Computed values

Within HSE06@PBE, the (11-20) surface of HfSiC2 [R3m] (8.3 Å film) is found to have a computed band gap of 1.42 eV. The (001) facet of Ag (8.1 Å thin film) was studied in GGA-PBEsol, where its mean distance to the nearest neighbour equals 2.841 Å, its distance between the film's outermost nuclei equals 6.020 Å and its shortest distance between two atoms equals 2.841 Å. Within GGA-PBEsol, the (010) facet of platinum palladium germanide PtPdGe2 [Pmn2_1, no. 31] (17.4 Å thin film) (remark: doubtful: it includes the strain energy of another functional's geometry) is found to have a surface energy of 1.60 J/m2. γ-MoC [P-6m2] was studied in SCAN, where its density of states within about 0.4 eV of the Fermi level equals 0.211 states/eV per atom. Within GGA-PBEsol, the (010) facet of α-TiO [C2/m, no. 12] (8.3 Å thin film) is found to have a work function of 2.84 eV. Experimentally, TiO (phase not stated) has a work function of 4.7 eV (photoemission spectroscopy). Within vdW-DF, the (010) facet of C1 N2 Ta2 W1 [Amm2, no. 38] (4.4 Å thin film) is found to have a density of states within about 0.2 eV of the Fermi level of 0.875 states/eV per atom. A sheet of Pt2S2SeTe [P3m1] (1 layer) was studied in PBE+D3(BJ) (remark: doubtful), where its ionization potential equals 5.42 eV. the hafnium titanium nitride HfTi2N3 [I4/mmm, no. 139] was studied in PET-OMat-S (machine-learned potential) (remark: without LO-TO splitting), where its highest zone-center phonon equals 587 cm-1. Se_P (site 1 of 2) in manganese phosphide Mn2P [P-62m, no. 189] (11.1% Se doping) was studied in GGA-PBE, where its density of states within about 0.4 eV of the Fermi level equals 0.870 states/eV per atom, its spin polarisation near the Fermi level equals 27.85 %, its net spin moment of the cell equals 32.36 μB and its largest spin moment on one atom equals 2.709 μB. the gallium indium aluminum oxide Ga2InAlO6 [Cm, no. 8] was studied in MACE-MPA-0 (machine-learned potential), where its shear modulus (Hill average) equals 64.21 GPa, its Young's modulus (Hill average) equals 167.3 GPa, its highest zone-centre vibration of the computed cell equals 739.7 cm⁻¹, its Poisson's ratio (Hill average) equals 0.302, its longitudinal speed of sound in a polycrystal equals 6.478 km/s and its transverse speed of sound in a polycrystal equals 3.447 km/s. Within r2SCAN+rVV10, Bi2 Ga1 Sb1 Te6 [Cm, no. 8] is found to have a volume of 33.0 Å³/atom. the hafnium zirconium sulfide Hf2ZrS6 [C2/m, no. 12] was studied in PBE+D3(BJ), where its lattice constant a equals 13.07 Å, its lattice constant b equals 3.611 Å, its lattice constant c equals 8.491 Å, its density equals 5.469 g/cm³, its mean distance to the nearest neighbour equals 2.537 Å and its β of the conventional cell equals 104.0 °.